First-principles data

Crystal & System & Theory & Remark & Quadrupole coupling C_Q of ²H [MHz] & Field-gradient asymmetry η \\
\hline
amorphous InGaZnO_x (In/Ga/Zn molar ratio 2/1/1) & H atom (neighbours Ga at 1.58 Å (which has 4 O); nearest O at 2.56 and 2.61 Å; H at 2.16 Å) at an O vacancy holding two H (charge 0; as two H on metals; the missing O was bonded to 2 Ga and 1 Zn; nearest metals Ga at 1.9 Å, Zn at 1.9 Å, Ga at 2.2 Å, Ga at 2.8 Å and In at 3.6 Å) & r²SCAN & such values missed their lab check, which had only other elements; a learned potential made the glass; includes a lasting rearrangement of the glass & 0.071 & 0.10 \\
a-InGaZnO$_4$ cooled at a rate of 270 × 10¹² K/s & H atom (neighbours In at 1.85 Å (which has 4 O), Ga at 1.93 Å (4 O); nearest O at 2.53 and 2.58 Å) at an O vacancy holding one H (charge -1; as H on metal; the missing O was bonded to 2 In and 1 Ga; nearest metals Ga at 1.6 Å, In at 2.1 Å, In at 2.7 Å, Ga at 3.5 Å and Ga at 3.6 Å) & HSE06 on r2SCAN geometries & such values missed their lab check, which had only other elements; a learned potential made the glass; it may ionize in a larger cell; metals trap two of the electrons, and in HSE06 such forms are almost never as stable as charge +1 & 0.052 & 0.27 \\